DFT results

HgZnSn2O6 (R3) (+2.4% biaxial strain in the (0001) plane) was studied in DFT (PBEsol), where its average electron effective mass equals 0.10 m_0.